First-principles data

We ran MACE-MPA-0 (machine-learned potential) on tetragonal Cr₃MnIn₂ in P4mm, no. 99 and found that its formation energy is 0.19 eV/atom.
We ran GAM on rhombohedral YInH₆ in R3̄m, no. 166 and found that its formation energy is 0.36 eV/atom.
We ran DFT-PBEsol on monoclinic Sn₂Ge₃Se₂Te₃ in Cm, no. 8 and found that its formation energy is -0.20 eV/atom.
When Rb2KPdCl5F in Cm is calculated with DFT-HSE06, the formation energy is -1.57 eV/atom.
We ran SCAN+rVV10 on Cs4Cu2AuAg in Pmm2 (remark: doubtful: it includes the strain energy of another functional's geometry) and found that its formation energy is 0.07 eV/atom.
When monoclinic In₄SnO₈ in C2/m, no. 12 is calculated with MS0 (remark: doubtful: it includes the strain energy of another functional's geometry), the formation energy is -1.67 eV/atom.
We ran HSE06+D3(BJ) on orthorhombic LuGaTe₃ in Cmc2₁, no. 36 and found that its formation energy is -0.94 eV/atom.
We ran rSCAN on rhombohedral Cs₂K₂ZnBi₂ in R3̄m, no. 166 (remark: doubtful: it includes the strain energy of another functional's geometry) and found that its formation energy is -0.45 eV/atom.
We ran DFT-r2SCAN on GaAl2BAs4 in P3m1 and found that its formation energy is -0.28 eV/atom.
When rhombohedral YSc₃C₂ in R3̄m, no. 166 is calculated with DFT-PBEsol, the formation energy is -0.44 eV/atom.
We ran DFT-r2SCAN on triclinic AgTlSnCl₅F in P1, no. 1 and found that its formation energy is -1.28 eV/atom.
When monoclinic Sn₂TeSe₄S₂ in C2, no. 5 is calculated with rVV10, the formation energy is -0.24 eV/atom.